## Ba2Pt4InBi3 in P-4m2, No. 115
r2SCAN+rVV10 results
plasma frequency: 3.73 eV
rms Fermi velocity: 4.75 ×10⁵ m/s
resistivity times mean free path: 18.5 ×10⁻¹⁶ Ω m²
lowest plasma frequency: 2.15 eV
highest plasma frequency: 4.30 eV
resistivity times mean free path along best axis: 14.1 ×10⁻¹⁶ Ω m²

## ZrNb3 in Immm, No. 71
r²SCAN results
plasma frequency: 6.56 eV
rms Fermi velocity: 4.52 ×10⁵ m/s
resistivity times mean free path: 5.63 ×10⁻¹⁶ Ω m²
lowest plasma frequency: 6.18 eV
highest plasma frequency: 7.18 eV
resistivity times mean free path along best axis: 4.51 ×10⁻¹⁶ Ω m²

## Mg2RhGe in P63/mmc, No. 194
r²SCAN results
plasma frequency: 5.15 eV
rms Fermi velocity: 8.56 ×10⁵ m/s
resistivity times mean free path: 16.9 ×10⁻¹⁶ Ω m²
lowest plasma frequency: 1.48 eV
highest plasma frequency: 6.22 eV
resistivity times mean free path along best axis: 11.8 ×10⁻¹⁶ Ω m²

## LaZnGa2Al in I-4m2, No. 119
r²SCAN results
plasma frequency: 3.59 eV
rms Fermi velocity: 5.77 ×10⁵ m/s
resistivity times mean free path: 23.8 ×10⁻¹⁶ Ω m²
lowest plasma frequency: 3.50 eV
highest plasma frequency: 3.63 eV
resistivity times mean free path along best axis: 23.3 ×10⁻¹⁶ Ω m²

## TiNb6In2 in C2/m
r²SCAN results
plasma frequency: 2.21 eV
rms Fermi velocity: 2.11 ×10⁵ m/s
resistivity times mean free path: 23.0 ×10⁻¹⁶ Ω m²
lowest plasma frequency: 1.98 eV
highest plasma frequency: 2.51 eV
resistivity times mean free path along best axis: 17.9 ×10⁻¹⁶ Ω m²

## HfFe4B4 in P42/nmc
r²SCAN results
plasma frequency: 1.59 eV
rms Fermi velocity: 1.76 ×10⁵ m/s
resistivity times mean free path: 38.4 ×10⁻¹⁶ Ω m²
lowest plasma frequency: 1.17 eV
highest plasma frequency: 1.76 eV
resistivity times mean free path along best axis: 33.3 ×10⁻¹⁶ Ω m²

## ThRhSn in P-62m, No. 189
r²SCAN results
plasma frequency: 2.15 eV
rms Fermi velocity: 4.22 ×10⁵ m/s
resistivity times mean free path: 48.3 ×10⁻¹⁶ Ω m²
lowest plasma frequency: 1.64 eV
highest plasma frequency: 2.91 eV
resistivity times mean free path along best axis: 26.5 ×10⁻¹⁶ Ω m²

## ScZn3 in Fm-3m, No. 225
r²SCAN results
plasma frequency: 5.88 eV
rms Fermi velocity: 8.57 ×10⁵ m/s
resistivity times mean free path: 12.3 ×10⁻¹⁶ Ω m²

## Ru2TiAl in P4/mmm
r²SCAN results
plasma frequency: 5.11 eV
rms Fermi velocity: 4.69 ×10⁵ m/s
resistivity times mean free path: 10.2 ×10⁻¹⁶ Ω m²
lowest plasma frequency: 4.51 eV
highest plasma frequency: 5.38 eV
resistivity times mean free path along best axis: 9.65 ×10⁻¹⁶ Ω m²

## CaGdPt2 in P4/mmm, No. 123
r²SCAN results
plasma frequency: 5.40 eV
rms Fermi velocity: 7.96 ×10⁵ m/s
resistivity times mean free path: 14.4 ×10⁻¹⁶ Ω m²
lowest plasma frequency: 4.79 eV
highest plasma frequency: 5.69 eV
resistivity times mean free path along best axis: 13.0 ×10⁻¹⁶ Ω m²

## AlCrSnO6 in P42nm, No. 102
r2SCAN+U results
plasma frequency: 0.44 eV
rms Fermi velocity: 1.14 ×10⁵ m/s
resistivity times mean free path: 312 ×10⁻¹⁶ Ω m²
lowest plasma frequency: 0.43 eV
highest plasma frequency: 0.44 eV
resistivity times mean free path along best axis: 290 ×10⁻¹⁶ Ω m²

## SrPd2Zn3 in P6/mmm
r²SCAN results
plasma frequency: 6.07 eV
rms Fermi velocity: 7.94 ×10⁵ m/s
resistivity times mean free path: 11.2 ×10⁻¹⁶ Ω m²
lowest plasma frequency: 5.13 eV
highest plasma frequency: 7.60 eV
resistivity times mean free path along best axis: 7.76 ×10⁻¹⁶ Ω m²

## TlCr2SnO8 in C2/m, No. 12
r2SCAN+U results
plasma frequency: 0.80 eV
rms Fermi velocity: 1.25 ×10⁵ m/s
resistivity times mean free path: 105 ×10⁻¹⁶ Ω m²
lowest plasma frequency: 0.49 eV
highest plasma frequency: 1.03 eV
resistivity times mean free path along best axis: 66.8 ×10⁻¹⁶ Ω m²

## Y4SnCSb in Cmcm, No. 63
r²SCAN results
plasma frequency: 2.36 eV
rms Fermi velocity: 3.11 ×10⁵ m/s
resistivity times mean free path: 29.6 ×10⁻¹⁶ Ω m²
lowest plasma frequency: 2.33 eV
highest plasma frequency: 2.38 eV
resistivity times mean free path along best axis: 27.9 ×10⁻¹⁶ Ω m²

## La2Fe2P2N in C2/m, No. 12
r²SCAN results
plasma frequency: 1.71 eV
rms Fermi velocity: 2.10 ×10⁵ m/s
resistivity times mean free path: 38.6 ×10⁻¹⁶ Ω m²
lowest plasma frequency: 1.35 eV
highest plasma frequency: 2.03 eV
resistivity times mean free path along best axis: 28.1 ×10⁻¹⁶ Ω m²

## Sr2Ag3ZnSn4 in P-4m2, No. 115
r²SCAN results
plasma frequency: 4.70 eV
rms Fermi velocity: 8.07 ×10⁵ m/s
resistivity times mean free path: 18.6 ×10⁻¹⁶ Ω m²
lowest plasma frequency: 3.41 eV
highest plasma frequency: 5.23 eV
resistivity times mean free path along best axis: 15.1 ×10⁻¹⁶ Ω m²

## Au4Sn2Sb in P21/m, No. 11
r²SCAN results
plasma frequency: 5.04 eV
rms Fermi velocity: 6.90 ×10⁵ m/s
resistivity times mean free path: 14.6 ×10⁻¹⁶ Ω m²
lowest plasma frequency: 4.55 eV
highest plasma frequency: 5.80 eV
resistivity times mean free path along best axis: 10.9 ×10⁻¹⁶ Ω m²

## La11Co5In in C2/m, No. 12
r²SCAN results
plasma frequency: 1.83 eV
rms Fermi velocity: 2.21 ×10⁵ m/s
resistivity times mean free path: 35.3 ×10⁻¹⁶ Ω m²
lowest plasma frequency: 1.57 eV
highest plasma frequency: 2.14 eV
resistivity times mean free path along best axis: 26.8 ×10⁻¹⁶ Ω m²

## Ti5Nb5Mo2 in C2/m, No. 12
r²SCAN results
plasma frequency: 2.73 eV
rms Fermi velocity: 1.99 ×10⁵ m/s
resistivity times mean free path: 14.8 ×10⁻¹⁶ Ω m²
lowest plasma frequency: 2.41 eV
highest plasma frequency: 3.13 eV
resistivity times mean free path along best axis: 12.5 ×10⁻¹⁶ Ω m²

## La3Ni2Ir7 in R-3m, No. 166
r²SCAN results
plasma frequency: 2.84 eV
rms Fermi velocity: 2.36 ×10⁵ m/s
resistivity times mean free path: 15.7 ×10⁻¹⁶ Ω m²
lowest plasma frequency: 2.68 eV
highest plasma frequency: 2.92 eV
resistivity times mean free path along best axis: 14.8 ×10⁻¹⁶ Ω m²

## TiFe2Zn in P4/mmm, No. 123
r²SCAN results
plasma frequency: 4.56 eV
rms Fermi velocity: 4.31 ×10⁵ m/s
resistivity times mean free path: 11.2 ×10⁻¹⁶ Ω m²
lowest plasma frequency: 4.05 eV
highest plasma frequency: 5.44 eV
resistivity times mean free path along best axis: 8.38 ×10⁻¹⁶ Ω m²

## RbPt3 in Pmmn
r²SCAN results
plasma frequency: 4.44 eV
rms Fermi velocity: 6.17 ×10⁵ m/s
resistivity times mean free path: 17.0 ×10⁻¹⁶ Ω m²
lowest plasma frequency: 0.36 eV
highest plasma frequency: 6.32 eV
resistivity times mean free path along best axis: 8.94 ×10⁻¹⁶ Ω m²

## Mg2PtCu in I-4m2
r²SCAN results
plasma frequency: 7.22 eV
rms Fermi velocity: 9.56 ×10⁵ m/s
resistivity times mean free path: 9.26 ×10⁻¹⁶ Ω m²
lowest plasma frequency: 6.97 eV
highest plasma frequency: 7.69 eV
resistivity times mean free path along best axis: 7.64 ×10⁻¹⁶ Ω m²

## Y2Pd4InSi3 in P-4m2, No. 115
r²SCAN results
plasma frequency: 5.07 eV
rms Fermi velocity: 6.19 ×10⁵ m/s
resistivity times mean free path: 12.2 ×10⁻¹⁶ Ω m²
lowest plasma frequency: 4.69 eV
highest plasma frequency: 5.25 eV
resistivity times mean free path along best axis: 11.2 ×10⁻¹⁶ Ω m²